Calculated properties

single Nb adatom on the Zr(0001) surface | r2SCAN+rVV10 (remark: this method missed its lab check on barriers; the slab's magnetism may be an artefact) | hopping diffusion barrier in the easiest direction 0.025 eV
amorphous Ga-Zn-O with Ga:Zn = 1:5, O atom (bonded to 4 Zn; 3.13 Å from the defect) at an O vacancy holding one H (charge +1; as H on metal; the missing O was bonded to 1 Ga and 2 Zn; nearest metals Ga at 1.7 Å, Zn at 1.9 Å, Zn at 2.1 Å, Ga at 3.2 Å and Zn at 3.2 Å) | r2SCAN (remark: not checked against measurements; a learned potential made the glass; without the cell's charged background, about 0.2 eV higher per unit of positive charge; with the core hole its sign may differ) | initial-state O 1s binding-energy shift (relative to its element's mean in the defect-free film) 0.79 eV | initial-state O 1s binding-energy shift (relative to the same atom without the defect) 0.12 eV
amorphous multicomponent oxide with In, Ga and Zn cations in a mole ratio of 3:1:1, 12 O atoms (those within 4 Å of the defect) at interstitial H (charge -1; as H on metal; nearest metals Zn at 1.9 Å, In at 1.9 Å, In at 2.1 Å, In at 3.1 Å and In at 3.2 Å) | r2SCAN (remark: not checked against measurements; a learned potential made the glass; usually not the lowest form at this charge; includes a lasting rearrangement of the glass; without the cell's charged background, about 0.2 eV higher per unit of positive charge) | mean initial-state O 1s binding-energy shift (relative to the same atoms without the defect) -0.02 eV
wolfram (W) (Im-3m), step edge parallel to [-111] between (211) terraces, obtained from the unreconstructed stepped (312) surface with single-layer steps and 6.7 Å terraces | r2SCAN+rVV10 on rescaled PBEsol geometries (remark: such dipoles came out smaller than the few measured ones) | step dipole moment per period (positive if it lowers the work function) -0.045 D
elementary step Ni(CO)4* → Ni(CO)3* + CO* on NiAl(110) (Al/Ni termination) precovered with 10.7 H per nm², surface cell area 0.94 nm² | rev-vdW-DF2 (remark: the saddle has no imaginary mode on a rigid slab; the layer rearranges into a higher form than its reference, and a lower one may exist) | Ni-C distance in the transition state (breaking bond) 3.08 Å | net Bader charge on the adsorbate in the transition state -1.26 e | zero-point correction to the forward barrier -0.02 eV
Sn(NMe2)4 adsorbed on fluorinated rutile TiO2(110), with 5.2 terminal F and 5.2 bridging F per nm², molecularly adsorbed at 0.87 per nm² | r2SCAN+rVV10 (remark: the gap nearly closes, so it's sensitive to the cell and method; the surface is metastable, as it has a lower form) | net Bader charge on the adsorbate 1.55 e | vacuum level shift on adsorption -2.79 eV | magnitude of the adsorbate's Hirshfeld spin moment 1.75 μB
In2O3(111) (bixbyite, clean surface), surface In atom (bonded to 4 O, and to 2 F of the adsorbate; 1.2 Å below the adsorbate-free surface's top heavy atom) beside reacted F2 (split into 2 × F (on In)), coverage 0.56 × 10¹⁴ cm⁻² | PBEsol ΔSCF on r2SCAN+rVV10 geometries (remark: its lab check passed, but had no case like this; its calibration, in a metal, may not carry over; other products may be lower) | core-level In 3d5/2 binding energy (from the vacuum level of the adsorbate-free surface, calibrated to one measured line) 449.89 eV
cubic yttrium sesquioxide, Ru in an interstitial position (Ru_{i}), at the global minimum of its migration energy profile | PBEsol (remark: not checked against measurements) | relaxation volume (charge +2, Fermi level at the valence band top) 6.6 Å³ | relaxation volume (charge +2, Fermi level at the conduction band bottom) 14.8 Å³